Task: estimate the DD-PBE0 on HSE06 geometries result for the Cd_Ga–P_N center in GaN (charge 0, spin 1/2, about Cs symmetry, nucleus: Cd with 3 N at 2.12 to 2.13 Å and 1 P at 2.42 Å, part of the defect, 2.42 Å from the atom with the most spin) (remark: the isotropic part lacks core polarization).
Answer: isotropic ¹¹¹Cd hyperfine coupling a 276 MHz and axial ¹¹¹Cd hyperfine coupling b (A∥ = a + 2b) -75.6 MHz

Task: estimate the PBEsol+SOC + Landauer transport result for Ag at the grain boundary of a Σ7 (321)[-111] symmetric tilt bicrystal of fcc Ir (replacing Ir, 1.21 solute atoms per nm²) (remark: the same calculation in r2SCAN missed its lab check on pure metals' clean boundaries; may not be converged).
Answer: specific resistance added to the clean boundary's 0 fΩ m², specific resistance 0.743 fΩ m², mean electron reflection probability 58.7 % and Landauer conductance per area 0.7898 ×10¹⁵ S/m²

Task: estimate the HSE result for interstitial carbon close to the interface of SiO2 with the (1-100) face of 4H-SiC (1.0 Å into the amorphous SiO2 from interface 2, bonded to 1 C + 1 O at charge +2, bonded to 1 C + 1 O + 1 Si at charge -2, Fermi level at the VBM of 4H-SiC, against graphite) (remark: one site in one model; not converged with the cell's size; not checked against measurements).
Answer: formation energy (charge -2) 9.20 eV

Q: What does r2SCAN-D4//ωB97X-D3(BJ) give for the gas-phase formation of SiBr3CH3 and Ga(CH3)2Br from SiBr4 and Ga(CH3)3 via ligand exchange (remark: not checked against measurements)?
A: The reaction enthalpy at 298 K is -100.8 kJ/mol.

Q: What does r2SCAN + Landauer transport give for Cl at the fcc Cu Σ27 (115) symmetric tilt boundary about [1-10] (replacing Cu, 1.0 solute atoms per nm²) (remark: this method missed its lab check on pure metals' clean boundaries; may depend on the cell's size; the solute changed the boundary's structure; may not be converged; the boundary changed form in its last relaxation)?
A: The specific resistance added to the clean boundary's is 0.134 fΩ m², the specific resistance is 0.255 fΩ m², the mean electron reflection probability is 22.4 % and the Landauer conductance per area is 0.8766 ×10¹⁵ S/m².

Task: estimate the HSE result for an O vacancy with added N near the interface of amorphous HfO2 on amorphous InGa3Zn2O8 (1.0 Å into the amorphous HfO2 from interface 1) (remark: one site in one model; the defect moves or rebonds away from this site).
Answer: net spin moment (charge state +5) 0.00 μB, length of the N atom's shortest bond, to O (charge state +5) 1.201 Å and intrinsic atomic orbital (IAO) charge of the N atom (charge state +5) 0.37 e

Task: estimate the r²SCAN result for a Ge dangling bond (backed by two Ge and one O) with B in place of the Ge near the interface of HfO2 on Ge(001) (0.3 Å into the Ge from interface 2, the lower (001) face of Ge against HfO2) (remark: one site in one model; one charge is only metastable; the same calculation in HSE06 missed its lab check).
Answer: transition level above valence band of Ge (0/-1) 2.42 eV, transition level above valence band of Ge (0/-2) 1.57 eV and transition level above valence band of Ge (-1/-2) 0.71 eV

Task: estimate the ωB97X-D3(BJ) result for gaseous Zr(N(CH3)2)3(SiH3).
Answer: dipole moment 4.05 D

Task: estimate the r2SCAN+rVV10 result for the etch step (*Ge)(*GeH)2GeF + F2(g) → (*Ge)(*GeH)GeF2 + *GeHF (F2 breaking the Ge-Ge chain bond) on (110) surface of germanium with every outermost atom terminated by a single hydrogen atom (1.36 nm² surface cell) (remark: the molecule's second half may instead land elsewhere or escape).
Answer: length of the new Ge-F bond in the product (shorter of two) 1.76 Å and length of the new Ge-F bond in the product (longer of two) 1.79 Å

Task: estimate the HSE06-D3(BJ)//r2SCAN+rVV10 result for the etch step (*Si)Si(OH)3 + H2O(g) + NH3(g) → *SiH + NH3(g) + Si(OH)4(g) (H2O breaking the last Si-Si back bond, with NH3 as the proton's relay; once the site has reacted with 2 H2O) on (110) surface of silicon with every outermost atom terminated by a single hydrogen atom (1.25 nm² surface cell) (remark: r2SCAN+rVV10 missed its lab check on barriers; a higher saddle may lie on the way; the saddle covers only a later part of the step).
Answer: activation barrier (from the start of the path) 0.86 eV and transition-state energy (relative to the separated reactants) -0.89 eV

Q: What does DD-PBE0 on HSE06 geometries give for the La_Al–Cu_i center in corundum (Al2O3) (charge +3, spin 1, about C1 symmetry, nucleus: O with 4 Al at 1.90 to 2.13 Å and 1 Cu at 1.92 Å, 1.92 Å from the atom with the most spin)?
A: The isotropic ¹⁷O hyperfine coupling a is -20.9 MHz, the axial ¹⁷O hyperfine coupling b (A∥ = a + 2b) is -14.9 MHz and the net spin on the atom (in its Voronoi cell) is 0.154 electrons.

Q: What does r2SCAN on r2SCAN+rVV10 geometries give for an N atom (bonded to 3 C, and to Si of the surface) of intact adsorbed NMe3 on clean NiSi(010) (Pnma setting, b the shortest axis) (at a coverage of 0.89/nm²) (remark: the thin slab distorts; the surface is metastable, as it has a lower form)?
A: The Bader charge of N (ground state) is -1.30 e, the Bader charge of N (with the core hole, counting its charge) is -1.21 e and the adsorbate's gain of Bader electrons with the core hole (which overstates the charge transfer) is 0.31.